Calculated properties

Calculations on Ru_i in alpha-Al2O3 [R-3c] (charge 0, spin 1, about S6 symmetry, nucleus: Al with 6 O at 1.84 to 2.13 Å and 1 Ru at 2.20 Å, 2.2 Å from the atom with the most spin, mean of 2 alike) with HSE06 (remark: the ground state is unsure; the isotropic part lacks core polarization) yield an isotropic hyperfine parameter a for ²⁷Al of -26.4 MHz and a ²⁷Al anisotropic hyperfine constant b (A∥ = a + 2b) of 0.80 MHz.
Calculations on the gas-phase ion-pair formation e⁻ + MgCp(NEt2) → Mg(NEt2)⁺ (rearranged) + Cp⁻ + e⁻ with PBE0-D3(BJ)//ωB97X-D3(BJ) (remark: not checked against measurements) yield a thermodynamic threshold energy at 0 K of 8.40 eV.
Calculations on Cl/Ta(110) with 9.8 Cl atoms nm⁻² adsorbed on the originally clean surface (0.92 nm² cell) with r2SCAN+rVV10 (remark: from a provisional projection) yield a back-bond strength as mean ICOHP before modification, Ta–Ta bonds that stay intact at surface Ta bonding to 2 added Cl of -2.38 eV and a post-modification mean ICOHP of surviving Ta-Ta back bonds at surface Ta bonded to 2 added Cl of -2.20 eV.
Calculations on the reaction Al(CH3)3* → Al(CH3)2* + CH3* on Al/Sc-terminated Al3Sc(111) precovered with 4.3 N(CH3)2 per nm² (1.16 nm² cell) with harmonic transition-state theory on r2SCAN+rVV10//rev-vdW-DF2 (remark: the same calculation in rev-vdW-DF2 missed its lab check on clean surfaces' barriers; the surface itself rearranges; the saddle has no imaginary mode on a rigid slab; the layer rearranges into a higher form than its reference, and a lower one may exist; the barrier may be too low, as DFT didn't follow the whole path) yield a decadic logarithm of the forward rate coefficient in s⁻¹ at 200 °C of -0.8, a decadic logarithm of the forward rate coefficient in s⁻¹ at 300 °C of 1.4 and a decadic logarithm of the forward rate coefficient in s⁻¹ at 400 °C of 3.0.
With r2SCAN ΔSCF on r2SCAN+rVV10 geometries, we obtain for a C atom (in C2H7NOSb; bonded to 3 H and N; C-N 1.47 Å) of the adsorbed product of the step O-Sb(NMe2)2* + H2O → O-Sb(NMe2)(OH)* + HNMe2 (earlier: Sb(NMe2)3 binds at O-H and loses NMe2 as HNMe2) on α-cristobalite SiO2(101) with 4.9 single silanols per nm² (coverage 0.61 per nm²) (remark: not checked against measurements; the product may have lower forms; less sure, as electrons probably drifted into a level that the hole pulls down) a core-level C 1s binding-energy shift (relative to C bonded to 3 H and N in gaseous Sb(NMe2)3) of 0.97 eV and a final-state (screening) part of the C 1s shift (relative to C bonded to 3 H and N in gaseous Sb(NMe2)3) of -0.40 eV.
Calculations on the aqueous cleavage of the Si-O bond of Si(OSiH3)2(SiH3)-OSiH3 (a cluster model of silicon's native oxide) by H3PO4 (3 further explicit waters, etchant at 1 mol/L, associative path) with r2SCAN-D4/SMD//B3LYP-D4 (remark: this method missed its lab check; in ωB97M-V/SMD it lies below a neighboring minimum, so is no barrier from that side) yield a Gibbs free energy ΔG at 25 °C of the second transition state, in which the Si–O bond breaks and H is transferred, referenced to infinitely separated reactants of 67.4 kJ mol⁻¹.
Calculations on a single Na adatom on uncoated AlN(10-10) with r2SCAN+rVV10 yield a nearest-neighbor N distance at the saddle point of the minimum-barrier hop of 2.29 Å, a saddle-point height over the outermost atom of the clean surface, lowest-energy hopping path of 2.13 Å, a q_Bader at the saddle point of the easiest hop of 0.78 e and an abs(ms) of the adatom from Hirshfeld partitioning, saddle point of the lowest-barrier hop of 0.27 Bohr magnetons.
With transition-state theory on rev-vdW-DF2//r2SCAN+rVV10, we obtain for the ligand transfer F* + SiCl4 → Cl* + SiFCl3, which hands Cl to a top Al atom (originally bonded to 5 F) on α-AlF3 (11-20) (1.39 nm² cell) (remark: r2SCAN+rVV10 missed its lab check on barriers) a log10 of the rate of passing over the activation barrier in s⁻¹ per available site, gas reactant at 1 Torr, 150 °C of 1.1, a log10 of the rate of passing over the activation barrier in s⁻¹ per available site, gas reactant at 1 Torr, 250 °C of 0.9, a log10 of the rate of passing over the activation barrier in s⁻¹ per available site, gas reactant at 1 Torr, 350 °C of 0.8, a log10 of the rate constant (s⁻¹) from the adsorbed state at 150 °C of 7.3, a log10 of the rate constant (s⁻¹) from the adsorbed state at 250 °C of 8.2 and a log10 of the rate constant (s⁻¹) from the adsorbed state at 350 °C of 8.8.
With HSE06-D3//r2SCAN+rVV10, we obtain for F2 adsorbed on bare GaN(10-10) (coverage 1.01 per nm², reacted: split into 2 × F (on Ga), 1 F-F bond opened) (remark: not checked against measurements) an adsorption energy of the reacted state relative to the gas-phase molecule (negative if exothermic) of -5.64 eV.
With RPBE on r2SCAN geometries, we obtain for Bi diffusing by the vacancy mechanism in TiSi2 [Cmcm] (on Si's site, paired with a vacancy of Si, axes a < c < b) (remark: not checked against measurements) a vacancy–solute binding energy, positive for attraction of 0.93 eV.
With PBEsol ΔSCF on HSE06 geometries, we obtain for a Si atom (bonded to 4 C at 1.84 to 1.92 Å; bonded to the added C; 5.7 Å into the 4H-SiC from the interface at the Si face (0001) of 4H-SiC) at interstitial C (charge +2; 6.8 Å into the 4H-SiC from the interface at the Si face (0001) of 4H-SiC) in a stack of SiO2 on the {0001} faces of 4H-SiC (remark: atoms' shifts narrowly missed their lab check; one small model of the interface; the frozen core made Si's shifts 12% too large in test molecules) a Si 2p CLS vs. the mean BE inside defect-free 4H-SiC of 1.17 eV, a silicon 2p chemical shift excluding final-state screening, referred to the average photoemission line inside the defect-free SiC (4H polytype) of 1.27 eV and a core-hole relaxation contribution to the Si 2p chemical shift vs. the defect-free 4H-SiC interior average of -0.10 eV.
With r2SCAN molecular dynamics, we obtain for one impact of a neutral 50 eV Ar atom on Si(100)-2×1 fully covered by Br-Si-Si-Br dimers (incident along the normal, on a line that passes 0.93 Å from Br 2.1 Å above the top and 0.70 Å from Si at the top, slab at 0 K, depths below the host's highest atom, negative above it) (remark: one trajectory, not a mean) a ΔE_pot(t = 297.1 fs) of 24.80 eV and a ΔE_pot(t = 549.1 fs) of 15.60 eV.
Calculations on a vacancy of Ge next to a vacancy of Ge in diamond-cubic Ge [Fd-3m] (in its lowest form at each charge) with DD-r2SCAN (remark: the spin is unsure) yield an Ω_rel at q = 0 of -26.0 Å3, a dE_f/dε for biaxial strain in the (001) plane, tension positive, q = 0 of 156 meV/%, a strain derivative of the defect formation energy for uniaxial stress along [110] (tensile strain positive), charge state 0, minimum over defect orientations of 22 meV/% and a strain sensitivity of the defect formation energy under [110] uniaxial tensile stress, signed maximum over orientations (q = 0) of 131 meV/%.
Calculations on non-polar orthorhombic (Pbcn) HfO2 with Mg on 6.25% of the cation sites and W on 6.25% of the cation sites (stress-free, one quasi-random Hf28Mg2W2O64 cell) with LDA (remark: not checked against measurements) yield a ΔE relative to the polar Pca2_1 phase of 94.2 meV per formula unit.
With r2SCAN, we obtain for an O atom (bonded to 1 In and 2 Ga; 3.47 Å from the defect) at an O vacancy holding two H (charge +2; as one H on metal and a hydroxyl; the missing O was bonded to 1 In, 1 Ga and 1 Zn; nearest metals Zn at 1.9 Å, Ga at 1.9 Å, In at 2.3 Å, Ga at 3.3 Å and In at 3.7 Å) in a-InGaZnO (In:Ga:Zn = 3:2:1) (remark: not checked against measurements; a learned potential made the glass; without the cell's charged background, about 0.2 eV higher per unit of positive charge; with the core hole its sign may differ) an initial-state O 1s core-level binding energy shift relative to the O average in the defect-free film of 0.25 eV and a defect-induced initial-state shift in the O 1s binding energy of the same atom of 0.38 eV.
With r2SCAN-D4/SMD//B3LYP-D4, we obtain for H2F3⁻-mediated Si–N bond breaking in the Si(NHSiH3)F2-NHSiH3 cluster model of silicon nitride in water (3 further explicit waters, etchant at 1 mol/L, associative path) (remark: this method missed its lab check; rough, as its top isn't a saddle; ωB97M-V's Si-N barriers are far below those from measured etch rates) an overall free-energy barrier ΔG‡ (25 °C, largest climb from the reactants or any earlier minimum) of 50.5 kJ mol⁻¹ and a log10 of the Eyring rate constant per bond (s⁻¹) at 25 °C and 1 M etchant of 3.9.